Simulation summary

compound & space group & system & theory & remark & result \\
\hline
an N dangling bond (backed by three Ga) near the interface of SiO2 on the polar faces of Al0.25Ga0.75N & - & 1.0 Å into the Al0.25Ga0.75N from interface 2, the N face, (000-1), of Al0.25Ga0.75N against SiO2, total charge 0, reaction: N-H + H′2 → N-H′ + HH′ & HSE06 + transition-state theory with a kT/h prefactor & one path at one site in one model; not checked against measurements & common logarithm of the forward rate coefficient in s⁻¹, with zero-point correction, at 125 °C -31.5; common logarithm of the forward rate coefficient in s⁻¹, with zero-point correction, at 400 °C -13.2; log10 of the reverse-reaction rate per second with zero-point vibrational energy correction, 125 °C -31.5; log10 of the reverse-reaction rate per second with zero-point vibrational energy correction, 400 °C -13.2 \\
bare β-Ga$_2$O$_3$(010) & - & reaction H2 → H* + H* (dissociative adsorption), 1.37 nm² cell & r2SCAN+rVV10 & - & ZPE correction to the activation barrier, relative to the adsorbed state 0.01 eV; ZPE correction to the apparent activation barrier, measured from the separated reactants 0.13 eV; change in the pre-reaction adsorption energy on including ZPE 0.12 eV \\
α-aluminum(III) oxide & R$\bar{3}$c & nearest-neighbor $\mathrm{F_{O}}$–$\mathrm{C_{Al}}$ pair, charge +3, C1 symmetry, local vibrational mode: the 3rd highest of 3, mostly of atoms other than the defect's C and F & r²SCAN & - & highest single-atom kinetic energy fraction of the mode among 3 O neighbors at 1.30 Å from the defect C atom 0.34; fraction of the mode's kinetic energy on an O atom 1.30 Å from the defect's C (2nd largest fraction among 3 such atoms) 0.33; KE(O)/KE(mode) for O at 1.30 Å from defect C (3rd highest ratio of 3 such atoms) 0.33 \\
Si-N bond cleavage in Si(NHSiH$_3$)$_2$F-NHSiH$_3$ (silicon nitride cluster model) by CH3COOH in water & - & 3 further explicit waters, etchant at 1 mol/L, associative path & ωB97M-V/C-PCM//B3LYP-D4 & this method missed its lab check & Gibbs free energy of association of the separated reactants into the reactant complex at 25 °C 40.5 kJ mol⁻¹; Gibbs energy of activation Δ‡G for TS1 measured from the isolated reactants (formation of the Si-O bond, 25 °C) 61.9 kJ mol⁻¹; G(adduct intermediate) − G(separated reactants) at 25 °C 33.0 kJ mol⁻¹; Gibbs free energy of TS2 (Si–N bond cleavage) relative to the separated reactants at 25 °C 42.8 kJ mol⁻¹; ΔG(separated reactants → product complex) at 25 °C -3.7 kJ mol⁻¹ \\
polar orthorhombic (Pca21) HfO2 with La on 6.25% of the cation sites and Ta on 6.25% of the cation sites & - & clamped to the polar phase's (001) plane at +2% biaxial strain, in its own lowest orientation, one quasi-random Hf28La2Ta2O64 cell & DFT-LDA & not checked against measurements & total energy difference with respect to the Pca2_1 ferroelectric film -10.1 meV per formula unit \\
monoclinic HfO2 & P21/c & N on O's site next to Nb on Hf's site, charge +1, spin 1/2, on the O site with 3 Hf at a mean 2.08 Å, about C1 symmetry, nucleus: Hf with 6 O at 2.04 to 2.24 Å and 1 N at 2.17 Å, 2.17 Å from the atom with the most spin & r2SCAN on HSE06 geometries & hardly checked against measurements for such a metal; this charge is never the stable one; the isotropic part lacks core polarization & isotropic hyperfine coupling constant of ¹⁷⁷Hf -20.4 MHz; ¹⁷⁷Hf dipolar HFC A$_{dip}$ (A∥ = A$_{iso}$ + 2A_dip) 1.07 MHz \\
the aqueous cleavage of the Hf-O bond of Hf(OH)3-OHf(OH)3 (a cluster model of HfO2) by acid hydrolysis with H3O⁺ & - & 4 further explicit waters, etchant at 1 mol/L, hydrolysis & ωB97M-V/SMD//B3LYP-D4 & this method missed its lab check; includes the metal's uptake of water; the metal may hold too few waters; forms with a further bridge, which can be much lower, were left out & Gibbs free energy of association of the separated reactants into the reactant complex at 25 °C -153.8 kJ mol⁻¹; transition-state Gibbs energy with respect to the separated reactants (Hf–O scission, 25 °C) -93.3 kJ mol⁻¹; ΔG(separated reactants → product complex) at 25 °C -133.6 kJ mol⁻¹ \\
S-segregated Mo(110)/Ti(0001) coincidence interface & - & one solute atom per 1.05 nm², matched at 15:14 surface cells, rotated by 0.4°, Ti strained by 1.4% and -0.6% & RPBE & the same calculation in r2SCAN missed its lab check; an idealized interface, with no sites tried inside the Ti; the partner has distorted; a lower, rearranged form isn't counted; the host has moments that may be an artifact & change in ideal work of separation per segregant atom, Rice-Wang thermodynamic model, segregant on the Mo fracture surface (negative if embrittling) -1.09 eV \\
Al3 Cu2 & P$\bar{3}$m1 & free-standing 1.14 nm thick (10-10) film, 10 atomic layers, both faces Al-terminated & r²SCAN & - & optimized spacing between layers 1 and 2, counted from the top surface 1.196 Å; optimized spacing between layers 2 and 3, counted from the top surface 1.216 Å; optimized spacing between layers 3 and 4, counted from the top surface 1.205 Å \\
α-cristobalite SiO$_2$(101) surface with 4.9 OCH$_3$ groups per nm² & - & C atom (in C2H5S; bonded to 3 H and C) of reacted EtSH (split into C3H8S (with CH3 from the slab, with no bond to the surface) and H (on O)), coverage 0.61 per nm² & HSE06 ΔSCF on r2SCAN+rVV10 geometries & its lab check passed, but had no case like this; other products may be lower & C 1s binding energy (referenced to the vacuum level of the adsorbate-free surface, calibrated to one measured line) 289.88 eV \\
InMe3 adsorbed on Ge(111), with one H on each top Ge atom & - & coverage 0.80 per nm², intact & RPBE-D3//r2SCAN+rVV10 & not checked against measurements; at best metastable, as a reacted form is lower in r2SCAN+rVV10 & adsorption energy (negative if bound) -0.41 eV \\
reaction HCOOH* → HCOO* + H* on Ru(0001) precovered with 0.6 p-cymene per nm² & - & 1.59 nm² cell, cymene: p-cymene & RPBE//rev-vdW-DF2 & - & activation energy from the adsorbed reactant 0.32 eV; reverse activation barrier from the separately adsorbed products 1.18 eV \\